DFT results

CoSbTe [Pmn21, No. 31] by r2SCAN -> formation energy -0.2 eV/atom
Li2InBi [Fm-3m, No. 225] by r2SCAN+rVV10 -> formation energy -0.4 eV/atom
NaSrAs [Pnma] by r2SCAN+rVV10 -> formation energy -1.1 eV/atom
NaTiF5 [C2/c, No. 15] by r2SCAN -> formation energy -3.5 eV/atom
GaB2F7 [C2] by r2SCAN+rVV10 -> formation energy -2.8 eV/atom
Na2ZnSb4 [I-42d, No. 122] by PBE -> formation energy -0.2 eV/atom
BaAuPb2Bi [I4mm] by r2SCAN -> formation energy -0.5 eV/atom
Sr3Bi4I2 [I4/mmm, No. 139] by r2SCAN+rVV10 -> formation energy -1.1 eV/atom
RbGeI3 [Cc, No. 9] by r2SCAN+rVV10 -> formation energy -0.9 eV/atom
PbHgSiTe4 [I-4, No. 82] by r2SCAN+rVV10 -> formation energy -0.2 eV/atom
La4RuPb2 [I-42d, No. 122] by r2SCAN -> formation energy -0.6 eV/atom
Zr4CN3 [I4/mmm, No. 139] by r2SCAN -> formation energy -1.7 eV/atom
Lu2YCu [P4/mmm, No. 123] by PBEsol -> formation energy -0.1 eV/atom
NaAgO [Cmme, No. 67] by r2SCAN -> formation energy -0.9 eV/atom
Zr5Ge3 [P63/mcm] by r2SCAN -> formation energy -0.9 eV/atom
LiPCl6 [R-3, No. 148] by r2SCAN+rVV10 -> formation energy -1.0 eV/atom
Tb2Rh3In [R-3m] by r2SCAN -> formation energy -0.8 eV/atom
OsBe2Si [F-43m, No. 216] by HSE06 -> formation energy 0.0 eV/atom
MgGeN2 [I-42d, No. 122] by r2SCAN+rVV10 -> formation energy -0.8 eV/atom
NaLiW2N2F8 [P1] by PBE -> formation energy -2.2 eV/atom
Li3NiMnO5 [P2/c, No. 13] by r2SCAN+U -> formation energy -1.9 eV/atom
TlFe3Te3 [P21/m, No. 11] by r2SCAN -> formation energy 0.0 eV/atom
beta-BiI by r2SCAN+rVV10 -> formation energy -0.3 eV/atom; vs expt.: formation enthalpy -13.33 kcal/mol (298 K)
RbK3S3Cl2 [Pmn21, No. 31] by r2SCAN+rVV10 -> formation energy -1.5 eV/atom
Fe3GaH [Pm-3m, No. 221] by r2SCAN -> formation energy -0.1 eV/atom
Nb4PdSn2Si [I4/mcm] by r2SCAN -> formation energy -0.4 eV/atom
InSeCl [Cm, No. 8] by HSE06+D3 -> formation energy -0.9 eV/atom
Ba3BN2I3 [Pmm2, No. 25] by r2SCAN -> formation energy -1.5 eV/atom
ScF3 [Pnma, No. 62] by r2SCAN -> formation energy -4.2 eV/atom; vs expt.: ScF3 (Pm-3m): formation enthalpy -1629.2 kJ/mol (298 K)
AcAlO3 [Pm-3m] by HSE06 -> formation energy -3.4 eV/atom
Li7B2 [P-6m2] by r2SCAN -> formation energy -0.1 eV/atom
CsPd4Bi5 [P-6m2, No. 187] by r2SCAN+rVV10 -> formation energy -0.3 eV/atom